Calculated properties

r²SCAN gives Ga2Ir2La in P4/nmm a DOS near EF (about ±0.2 eV) of 0.428 states/eV per atom.

vdW-DF-cx gives AuGe2LaPd in P4/nmm a DOS near EF (about ±0.2 eV) of 0.401 states/eV per atom.

HSEsol gives the (10-10) surface of Ga3Rh4Sc in R-3m (3.7 Å thin film) (remark: doubtful) a DOS near EF (about ±0.2 eV) of 0.447 states/eV per atom.

r²SCAN-L gives O2Zr3 in R-3c a DOS near EF (about ±0.2 eV) of 0.216 states/eV per atom.

MS1 gives the (100) surface of tantalum diarsenide (TaAs2) in I4/mmm (10.2 Å thin film) a DOS near EF (about ±0.2 eV) of 0.697 states/eV per atom.

HSE06 predicts that a (001)-oriented slab of Ag4Zr (≈14-Å-thick layer, film plane {110} in the underlying cubic frame, outermost Ag exchanged for Cd) has a DOS near EF (about ±0.2 eV) of 0.459 states/eV per atom.

r²SCAN gives AgAlZr in P-6m2 a DOS near EF (about ±0.2 eV) of 0.580 states/eV per atom and a Fermi velocity averaged over the Fermi surface of 4.068 10⁵ m/s.

rev-vdW-DF2 predicts that a 2D sheet of Cu2STe in P4mm (number of layers: 4) has a DOS near EF (about ±0.2 eV) of 0.680 states/eV per atom.

r²SCAN predicts that Al3Ge2La3Rh in P-62m has a DOS near EF (about ±0.2 eV) of 0.330 states/eV per atom.

HSE06 predicts that a (10-10)-oriented slab of Al6Cu3Sr2 (≈13-Å-thick layer with the outermost Cu substituted by Ni, indices in the ordered crystal's lattice basis) has a DOS near EF (about ±0.2 eV) of 0.342 states/eV per atom.

HSE06 gives the (100) surface of AlInSr6 in I4/mmm (5.7 Å thin film) (remark: doubtful) a DOS near EF (about ±0.2 eV) of 0.650 states/eV per atom.

r²SCAN gives Hf3Pd2Zr in P4mm a DOS near EF (about ±0.2 eV) of 0.628 states/eV per atom.

HISS predicts that the (110) surface of InMgScZn in F-43m (12.0 Å thin film) (remark: doubtful) has a DOS near EF (about ±0.2 eV) of 0.352 states/eV per atom.

PBEsol predicts that the (110) surface of La4CuZn in P4/mmm (5.2 Å film) has a DOS near EF (about ±0.2 eV) of 1.444 states/eV per atom.

GAM predicts that the (010) surface of CoPt3Ni2 in Cmmm (17.0 Å film) has a DOS near EF (about ±0.2 eV) of 1.258 states/eV per atom, a degree of spin polarisation around EF of -69.34 % and a highest spin magnetic moment among all atomic sites of 2.190 μ_B.

WC predicts that TiNbAl6 in C2/m has a DOS near EF (about ±0.2 eV) of 0.337 states/eV per atom.

HSE06 gives the (001) surface of CaNiGa4 in Pmma (6.8 Å film) (remark: doubtful) a DOS near EF (about ±0.2 eV) of 0.436 states/eV per atom.

PBEsol predicts that the (10-10) surface of AuInYb in P-62m (6.7 Å thin film) (remark: doubtful) has a DOS near EF (about ±0.2 eV) of 1.397 states/eV per atom.

r²SCAN predicts that the (100) surface of Ca3PdZn8 in C2/m (13.1 Å thin film) has a DOS near EF (about ±0.2 eV) of 0.399 states/eV per atom.

HSE06 predicts that NiSc3Zn2 in Cmmm has a DOS near EF (about ±0.2 eV) of 0.541 states/eV per atom.

r²SCAN+D3(BJ) predicts that P2Pd7Sn in Fmmm has a DOS near EF (about ±0.2 eV) of 0.438 states/eV per atom.

r²SCAN-L gives a 2D sheet of BiPd5Se2 in I4/mmm (number of layers: 2) (remark: doubtful) a DOS near EF (about ±0.2 eV) of 0.583 states/eV per atom.

optB86b-vdW predicts that the (110) surface of Ni2ScZr in Fm-3m (4.5 Å thin film) has a DOS near EF (about ±0.2 eV) of 0.926 states/eV per atom.

PBEsol predicts that the (001) surface of Mn5Co2 in C2/c (12.4 Å film) (remark: doubtful) has a DOS near EF (about ±0.2 eV) of 1.215 states/eV per atom, a degree of spin polarisation around EF of -4.16 % and a highest spin magnetic moment among all atomic sites of 3.101 μ_B.